First-principles data

| compound | system | functional | remark | effective coordination number of Pb | mean bond length of Pb [Å] | effective coordination number of Hf | mean bond length of Hf [Å] | effective coordination number of Zr | mean bond length of Zr [Å] |
|---|---|---|---|---|---|---|---|---|---|
| centrosymmetric orthorhombic (Pbcn) Hf0.5Zr0.5O2 with Pb dopants on 3.12% of the metal sites and dopant-compensating vacancies on 1.56% of the O sites | 0 GPa, Zr16Hf15PbO63 quasirandom supercell, single configuration | r²SCAN+rVV10 | - | 4.9 | 2.375 | 5.7 | 2.078 | 5.7 | 2.092 |
| lead-doped tetragonal Hf0.5Zr0.5O2 (space group P42/nmc) with Pb on 6.25% of its cation sites and compensating vacancies on 3.12% of its O sites | 0 GPa, Hf15Zr15Pb2O62 quasirandom supercell, single configuration | r²SCAN+rVV10 | the tetragonal cell is distorted, and is tetragonal only on average | 6.0 | 2.443 | 6.5 | 2.122 | 6.8 | 2.158 |